According to PBEsol, the band of the symmetric C-H stretch of CH3 bonded to C (mixed with the symmetric C-H stretch of CH2 bonded to two C; one mode per cell) at the reacting site before the step O-H* + O-Si(nPr)Cl2* → (O)2Si(nPr)Cl* + HCl (earlier: Si(nPr)Cl3 binds at O-H and loses Cl as HCl) on a-SiO<sub>2</sub> surface at a coverage of 4.1 OH/nm² (lateral cell size 1.5 nm²) (remark: not checked against measurements; one small patch, and a learned potential made the glass) has an integrated IR absorption intensity per cell, polarised along the surface normal of 0.7 km/mol. According to PBEsol, the band of the bend of SiH bonded to three Si (4 modes per cell) at the reacting site after the step SiHCl3(g) → SiHCl2* + Cl* (at two bonded surface atoms (bare Ge and bare Ge)) on Si(110) covered with hydrogen except at the reacting site (lateral cell size 1.3 nm²) (remark: not checked against measurements; the product may have lower forms) has an integrated IR absorption intensity per cell, polarised along the surface normal of 0.7 km/mol. At the r2SCAN+rVV10 level, the band of the twist of NH2 bonded to Hf and Si (mixed with the rock of NH2 bonded to Hf and Si; the lower in wavenumber of 2 such; one mode per cell) at the reacting site after the step N-H* + N-Hf(NH2)3* → (N)2Hf(NH2)2* + NH3 (earlier: HfCl4 binds at N-H and loses Cl as HCl, then NH3 replaces the grafted group's Cl with NH2, releasing HCl (three times)) on β-Si3N4(0001) with 6.0 NH2 and 6.0 NH per nm² (1.5 nm² cell) (remark: not checked against measurements; the product may have lower forms) shows an integrated IR absorption intensity per cell, polarised along the surface normal of 67 km/mol. According to rev-vdW-DF2, the band of the In-O stretch of O bonded to In and Mo (mixed with the skeletal bend at Mo bonded to As, Cl and two O; skeletal bend at In bonded to three As and O; one mode per cell) at the reacting site after the step MoO2Cl2 → MoO2Cl* + Cl* on bare InAs(110) (1.6 nm² cell) (remark: not checked against measurements; the product may have lower forms) has an integrated IR absorption intensity per cell, polarised along the surface normal of 1.1 km/mol.